- Ca2Pd2CoNiP4 [No. 21]: r2SCAN average distance between Co and its 4 nearest neighbours 2.365 angstrom